Formula; Case; Method; Remark; Quadrupole coupling C_Q of ¹⁷O [MHz]; Field-gradient asymmetry η
amorphous InGaZnO4 of low density (4.75 g/cm³); "O atom (bonded to 2 In and 1 Ga; 3.87 Å from the defect) at an O vacancy holding two H (charge +2; as one H on metal and a hydroxyl; the missing O was bonded to 1 Ga and 2 Zn; nearest metals Ga at 1.8 Å, Zn at 2.5 Å, Zn at 2.8 Å, In at 3.1 Å and Ga at 3.7 Å)"; r²SCAN; "such values missed their lab check; a learned potential made the glass"; -4.38; 0.87